optB88-vdW on rev-vdW-DF2 geometries run on Ru(0001) (clean surface), ordered monolayer of the amine C12H27N (R-NH2 → RNH2*, R = dodecyl) (remark: this kind of calculation missed its lab check) finished: coverage Γ of lowest E per molecule (tested at 3.97, 4.54 and 5.29) = 3.97 molecules/nm²
LAK with a full core hole on r²SCAN geometries run on InGaZnO4 in the amorphous phase, mean spectrum of 8 random O atoms, defect-free, quenched sample 8, 1 eV broadening, energy scale calibrated to ZnO's measured peak (remark: such values missed their lab check; a learned potential made the glass) finished: O K-edge onset energy (σ = 0.25 Mb) = 532.15 eV, O K-edge XAS centroid (528–548 eV) = 538.70 eV, energy of the sole O K-edge XANES peak = 534.5 eV
rev-vdW-DF2 run on HI adsorbed on Al/Sc-terminated Al3Sc(111) (remark: this method missed its lab check) finished: Ead (negative = bound) = -0.53 eV
r²SCAN+rVV10 run on bare Ge(100) slab with p(2×2) buckled dimer rows, etch step (*Ge)2(*GeCl)GeCl → the surface without it + GeCl2(g) (GeCl2 leaving, with its neighbour's Cl; once the site has reacted with 1 Cl2), 1.28 nm² cell (remark: this method missed its lab check on desorption; for the first to leave a perfect terrace; other bonds change too) finished: ΔEr for forming the separated products = 3.84 eV, reaction energy of the product desorption step = 1.57 eV
LAK ΔSCF on r²SCAN geometries run on amorphous indium zinc oxide with an atomic In:Zn ratio of 2:1, O atom (neighbours Zn at 1.88 Å (which has 4 O), In at 2.07 Å (5 O), In at 2.13 Å (5 O); 2.49 Å from the defect) at interstitial H (charge -1; as H on metal; nearest metals Zn at 1.6 Å, In at 2.1 Å, In at 3.1 Å, In at 3.6 Å and Zn at 3.6 Å) (remark: not checked against measurements; a learned potential made the glass; usually not the lowest form at this charge; without the cell's charged background, about 0.2 eV higher per unit of positive charge) finished: ΔEB(O 1s) with respect to the pristine-film O average = -0.39 eV
PBEsol (partly with r²SCAN force constants) + T-matrix and Boltzmann transport run on GaAs, arsenic vacancies, charge +3, no free-carrier scattering, 1e20 defects/cm³ (remark: the same calculation in r2SCAN missed its lab check on dopants that give free carriers; the defect's scattering is probably a little low; a lower structure may have been missed; this charge state may not be the stable one) finished: κL at 200 K = 18.2 W/(m K), κL at 400 K = 11.4 W/(m K), κL at 600 K = 8.47 W/(m K)
scalar-relativistic r²SCAN run on pair of neutral K atoms in vacuum, lowest electronic state found, the interaction energy over the bare nuclei's repulsion (remark: not checked against measurements) finished: Coulomb screening function at an internuclear distance of 0.5 Å = 0.0810, Coulomb screening function at an internuclear distance of 0.6 Å = 0.0596, Coulomb screening function at an internuclear distance of 0.7 Å = 0.0455, Coulomb screening function at an internuclear distance of 0.8 Å = 0.0336, Coulomb screening function at an internuclear distance of 0.9 Å = 0.0245, Coulomb screening function at an internuclear distance of 1 Å = 0.0185
LAK on r²SCAN geometries run on amorphous In-Ga-Zn-O (In:Ga:Zn = 3:1:2), Zn atom (bonded to 4 O at 1.86 to 2.05 Å), defect-free, quenched sample 5 (remark: such values missed their lab check; a learned potential made the glass) finished: electric quadrupole interaction constant C_Q(⁶⁷Zn) = -26.3 MHz